Simulation summary

* CO on non-crystalline HfO2 with 6.7 F per nm², coverage 0.84 per nm², intact: r²SCAN+rVV10 (remark: one small patch, and a learned potential made the glass; the surface is metastable, as it has a lower form) d_min(C_ads-Hf_surf) 2.54 Å, largest change in C–O bond distance upon adsorption -0.007 Å